Computed values

| compound | case | method | remark | reaction energy ΔE of the surface conversion [eV] |
|---|---|---|---|---|
| bare monoclinic ZrO2(-111) | reaction Zr* + 2 In(CH3)3(g) → [2 In in Zr's place, with 2 CH3 adsorbed]* + Zr(CH3)4(g) at a top Zr atom (originally bonded to 6 O), 1.33 nm² cell | r²SCAN+rVV10 | not checked against measurements; a state may be metastable | 2.56 |
| bare alpha-Al$_{2}$O$_{3}$(0001) | reaction Al* + 2 Zn(CH3)2(g) → [2 Zn in Al's place, with 1 CH3 adsorbed]* + Al(CH3)3(g) at a top Al atom (originally bonded to 3 O), 1.37 nm² surface cell | rev-vdW-DF2//r²SCAN+rVV10 | not checked against measurements | 1.52 |